Simulation summary

Q: What does r²SCAN+U give for LaMn$_3$Cr$_4$O$_{12}$ (Im$\bar{3}$)?
A: The mean electron mass is 17.00 electron masses.